{"compound": "Mg2Cu3SbO6 (11-20) surface", "space_group": "R-3c, #167", "method": "DFT-r2SCAN", "ionization potential [eV]": 4.97}
{"compound": "Sc2MnS4 (1 0 0) surface", "space_group": "Fd-3m, #227", "method": "DFT-r2SCAN", "ionization potential [eV]": 5.97}
{"compound": "TaNdNaKO5 (0 0 1) surface", "space_group": "P4/nmm, #129", "method": "DFT-r2SCAN", "remark": "4f levels left out", "ionization potential [eV]": 4.35}
{"compound": "CdSiAsP", "space_group": "I212121", "system": "(102) surface", "method": "r²SCAN+rVV10", "ionization potential [eV]": 5.46}
{"compound": "chalcopyrite-type silver iron disulfide (1 0 0) surface", "method": "DFT-r2SCAN", "ionization potential [eV]": 5.98}
{"compound": "M-type terbium orthotantalate (0 1 0) surface", "method": "DFT-r2SCAN", "remark": "4f levels left out", "ionization potential [eV]": 7.82}
{"compound": "ZnInAlTe4", "space_group": "I-4", "system": "(100) surface", "method": "r²SCAN+rVV10", "ionization potential [eV]": 5.53}
{"compound": "InCuGeS4 (1 0 0) surface", "space_group": "I-4, #82", "method": "DFT-r2SCAN", "ionization potential [eV]": 6.05}
{"compound": "SrBa3Sb2O9 (0001) surface", "space_group": "P63/m, #176", "method": "DFT-r2SCAN", "ionization potential [eV]": 3.82}
{"compound": "K2GeAs2 (0 1 0) surface", "space_group": "Ibam, #72", "method": "r²SCAN+rVV10", "ionization potential [eV]": 2.99}
{"compound": "Ga3CuAs2Se2 (0 0 1) surface", "space_group": "P-4m2, #115", "method": "r²SCAN+rVV10", "ionization potential [eV]": 5.80}
{"compound": "GaCa2PN4 (1 1 0) surface", "space_group": "Pmn21, #31", "method": "DFT-r2SCAN", "ionization potential [eV]": 2.76}
{"compound": "chalcopyrite AgGaS2", "space_group": "I-42d", "system": "(110) surface", "method": "DFT-r2SCAN", "ionization potential [eV]": 6.24}
{"compound": "Cu2VO7As (0 1 0) surface", "space_group": "Cm, #8", "method": "r²SCAN+U", "ionization potential [eV]": 7.88}
{"compound": "In2GeSe (1 1 0) surface", "space_group": "I-42d, #122", "method": "DFT-r2SCAN", "ionization potential [eV]": 4.97}
{"compound": "MnSnTeO6", "space_group": "P321", "system": "(01-11) surface", "method": "DFT-r2SCAN", "ionization potential [eV]": 5.79}
{"compound": "InCdAgS3 (0 0 1) surface", "space_group": "C222, #21", "method": "r²SCAN+rVV10", "ionization potential [eV]": 5.70}
{"compound": "norsethite barium magnesium carbonate (01-18) surface", "space_group": "R-3c, #167", "method": "DFT-r2SCAN", "ionization potential [eV]": 6.05}
{"compound": "Be2AsN3", "space_group": "Cmc21", "system": "(100) surface", "method": "DFT-r2SCAN", "ionization potential [eV]": 6.61}
{"compound": "Pb2Na2S3 (10-11) surface", "space_group": "P-3m1, #164", "method": "r²SCAN+rVV10", "ionization potential [eV]": 3.83}
{"compound": "pyrite-type platinum diphosphide (1 0 0) surface", "method": "DFT-r2SCAN", "ionization potential [eV]": 5.58}
{"compound": "In2Ge2O7 (indium digermanate)", "space_group": "Fd-3m, #227", "system": "(1 1 0)-oriented surface", "method": "DFT-r2SCAN", "ionization potential [eV]": 6.80}
{"compound": "rock-salt SrSe", "space_group": "Fm-3m", "system": "(100) surface", "method": "r²SCAN+rVV10", "ionization potential [eV]": 4.76}
{"compound": "NaTiO4B (2 1 1) surface", "space_group": "Pnma, #62", "method": "DFT-r2SCAN", "ionization potential [eV]": 5.85}
{"compound": "AgUF6", "space_group": "P42/mcm", "system": "(102) surface", "method": "r²SCAN+rVV10", "ionization potential [eV]": 7.13}
{"compound": "SnZnNa2O4 (0 1 0) surface", "space_group": "Pc, #7", "method": "r²SCAN+rVV10", "ionization potential [eV]": 5.78}
{"compound": "Na4OI2 (0 0 1) surface", "space_group": "I4/mmm, #139", "method": "DFT-r2SCAN", "ionization potential [eV]": 4.79}
{"compound": "MgSeO4", "space_group": "Cmcm", "system": "(112) surface", "method": "r²SCAN+U+rVV10", "ionization potential [eV]": 8.11}
{"compound": "MgS2O7 (magnesium disulfate)", "space_group": "P-1, #2", "system": "(0 1 -1)-oriented surface", "method": "DFT-r2SCAN", "ionization potential [eV]": 8.78}
{"compound": "calcite lutetium orthoborate (10-14) surface", "space_group": "R-3c, #167", "method": "r²SCAN+rVV10", "ionization potential [eV]": 6.54}
{"compound": "InKO2 (10-14) surface", "space_group": "R-3m, #166", "method": "DFT-r2SCAN", "ionization potential [eV]": 4.50}
{"compound": "LiAlSe2 (lithium aluminum diselenide)", "space_group": "Pna21, #33", "system": "(0 1 0)-oriented surface", "method": "DFT-r2SCAN", "ionization potential [eV]": 6.44}